Simulation summary

With DFT (PBEsol), we obtain for a film, in (100) orientation, of protactinium diantimonide (PaSb₂) (~9 Å thick, outermost Sb replaced by As) a VBM depth below vacuum of 4.37 eV.
With DFT (PBEsol), we obtain for rhombohedral TiNbC₂ (R3̄m, No. 166) a formation energy from the elements of -0.81 eV/atom.
Calculations on monoclinic FeAs₄ (C2/c, No. 15) with DFT (PBEsol) yield a cell volume per atom of 17.9 Å^3/atom.
Calculations on the (11-20) surface of Pb2SSe (R-3m) (8.5 Å film) with DFT (PBEsol) yield an electron affinity of 3.52 eV.
With HSE06@PBE, we obtain for a two-dimensional (2D) nanosheet of hexagonal ordered GaSe₀.₅S₀.₅ (P6₃mc, No. 186) (number of layers: 3) a calculated direct gap Eg,dir of 2.314 eV.
With PET-MAD-S 1.6 (machine-learned potential), we obtain for rhombohedral ordered In₀.₅Al₀.₅N (R3m, No. 160) a cell volume per atom of 12.9 Å^3/atom.
Calculations on a film, in (112̄0) orientation, of ordered GaAs₀.₅Sb₀.₅ (film thickness ~8 Å, {110}-oriented with respect to the parent cubic axes, P in place of the outermost As) with PBEsol+D3(BJ) yield an electron affinity of 3.91 eV.
Calculations on LuScTa2O8 (P2) with hybrid DFT (HSE06) yield a calculated widest gap in the density of states around EF of 5.820 eV and a calculated energy gap between occupied and unoccupied states of 5.820 eV.
Calculations on trigonal Sn₃Ge₂Si (P3m1, No. 156) with DFT (PBEsol) yield an a-axis lattice constant of 4.274 Å and a unit cell dimension c of 10.64 Å.
With PBE+D3, we obtain for a sheet of InGaSSe (R3m) (2 layers) a VBM depth below vacuum of 5.76 eV.
Calculations on tetragonal Co₂HfSi₂(100) (I4/mmm, No. 139) (film thickness 5.5 Å) with DFT (PBEsol) yield a DOS near EF (about ±0.2 eV) of 1.001 states/eV per atom.
With SevenNet-0 (machine-learned potential), we obtain for tetragonal Zn₄ZrP₂As₂ (P4/mmm, No. 123) a formation energy from the elements of -0.30 eV/atom.
Calculations on tetragonal Ta₂NbRu₃ (P4/mmm, No. 123) with DFT (PBE) (remark: without LO-TO splitting) yield a highest-frequency Γ mode without LO–TO splitting of 195 1/cm.
With PBE+D3, we obtain for Sb substituting for Si in Cs2SiF6 (Fm-3m) (1 in 4) (remark: doubtful: it includes the strain energy of another functional's geometry) a substitution energy E_sub of 5.70 eV.
Calculations on a substitutional Sn impurity at the Ga site (Sn_Ga) (site 2 of 5) in monoclinic ordered GaP₀.₈As₀.₂ (Cm, No. 8) (1 of 15 replaced) with PET-MAD-S 1.6+D3(BJ) (machine-learned potential) yield a substitution energy E_sub of 1.12 eV.
Calculations on trigonal AlInCO(112̄0) (P3m1, No. 156) (film thickness 8.7 Å) with DFT (PBEsol) yield an E_surf of 0.35 J/m².